DFT results

Q: What does SevenNet-0 (machine-learned potential) give for Pd3Si4 [C2/m] (+1% isotropic strain within the (100) plane)?
A: The ΔE vs. the undeformed cell is 1.062 meV per atom and the direction-averaged in-plane stress σip (positive for tension) is 1.033 GPa.

Q: What does MACE-MPA-0 (machine-learned potential) give for CoAl6Ge2 [P-6] (-1.5% uniaxial strain along [11-20])?
A: The ΔE vs. the undeformed cell is -0.587 meV per atom and the axial stress under uniaxial loading (tensile positive) is 0.089 GPa.

Task: estimate the LDA result for BaIrPtO6 [P312] ((0001) plane strained biaxially by +1%, remaining dimensions unchanged) (remark: doubtful).
Answer: ΔE vs. the undeformed cell 2.994 meV per atom and direction-averaged in-plane stress σip (positive for tension) 3.257 GPa

Task: estimate the PBEsol result for BaAgBi [P6_3/mmc] (+1.5% isotropic strain within the (11-20) plane).
Answer: ΔE vs. the undeformed cell 2.855 meV per atom and direction-averaged in-plane stress σip (positive for tension) 1.043 GPa

Task: estimate the SevenNet-l3i5 (machine-learned potential) result for MnAl2TiO6 [R3] (+1% isotropic strain within the (0001) plane) (remark: not the ground state).
Answer: ΔE vs. the undeformed cell 2.577 meV per atom and direction-averaged in-plane stress σip (positive for tension) 4.154 GPa

Q: What does PET-OMAD-S (machine-learned potential) give for NiPtBi3 [P2_1/m] (uniaxially strained by +0.75% along [001])?
A: The ΔE vs. the undeformed cell is 0.213 meV per atom and the axial stress under uniaxial loading (tensile positive) is 0.412 GPa.

Q: What does PET-OMat-S (machine-learned potential) give for Sr4CuAg3Zn2 [Cm] ((001) plane strained biaxially by +2%, remaining dimensions unchanged)?
A: The ΔE vs. the undeformed cell is 4.136 meV per atom and the direction-averaged in-plane stress σip (positive for tension) is 1.185 GPa.

Task: estimate the HSE06 result for Mg6Pd2AlGa [Pmm2] (-1% uniaxial strain along [010]) (remark: doubtful).
Answer: ΔE vs. the undeformed cell 0.653 meV per atom

Task: estimate the rev-vdW-DF2 result for skippenite (Bi2Se2Te) [R-3m] (+4.5% biaxial strain in the (11-20) plane).
Answer: ΔE vs. the undeformed cell 21.07 meV per atom and direction-averaged in-plane stress σip (positive for tension) 2.150 GPa

Q: What does PBEsol give for beta-magnesium orthosilicate (+3.6% isotropic strain within the (001) plane)?
A: The ΔE vs. the undeformed cell is 23.78 meV per atom and the direction-averaged in-plane stress σip (positive for tension) is 10.46 GPa.

Task: estimate the PET-OMat-S (machine-learned potential) result for Fe3CoPd2Ni6 [P4mm] (+1% isotropic strain within the (110) plane).
Answer: ΔE vs. the undeformed cell 2.497 meV per atom and direction-averaged in-plane stress σip (positive for tension) 3.370 GPa

Task: estimate the r²SCAN result for Ba2CuAgSb2 [P-6m2] (uniaxially strained by +2% along [11-20], zero transverse strain).
Answer: ΔE vs. the undeformed cell 3.497 meV per atom and axial stress under uniaxial loading (tensile positive) 1.892 GPa